compound  space group  theory  low-frequency dielectric constant
KF·4H2O  P2_1/c  r²SCAN and r²SCAN+rVV10  4.2
hexagonal zinc indium sulfide  P6_3mc  r²SCAN and r²SCAN+rVV10  11.9
KSb  P2_1/c  r²SCAN and r²SCAN+rVV10  10.1
ZnSnP2O7  P-1  r²SCAN  7.9
Sr2CeIrO6  P2_1/c  PBEsol+U  21.7
sodium hexafluorostannate  P4_2/mnm  r²SCAN  4.4
Ba2BiFeO6  Fm-3m  r²SCAN+U and HSE06  27.3
HfOS  P213  r²SCAN  15.4
GeSi2Se6  C2/c  r²SCAN and r²SCAN+rVV10  9.3
SrGeTeO6  P312  r²SCAN  9.0
LaAlTe2  Pm  r²SCAN and r²SCAN+rVV10  22.7
CuAu-ordered GaAlN2  P-4m2  r²SCAN  8.9
Sr6HfO8  Fm-3m  r²SCAN  13.4
Na3AsS3  P213  r²SCAN  9.9
Zn2SnO4  P4122  r²SCAN  11.0
Al5P3Se3  Pmm2  r²SCAN  8.8